Simulation summary

Compound  System  Method  Mean length of the B atom's bonds to the host (in the second atomic layer) [Å]  Mean length of the B atom's bonds to the host (in the fourth atomic layer) [Å]  Mean length of the B atom's bonds to the host (in the sixth atomic layer) [Å]
H-covered GaN(000-1)  neutral B atom on Ga's site, H on three top atoms in four, 1.05 nm² cell  r2SCAN+rVV10  1.62  1.66  1.67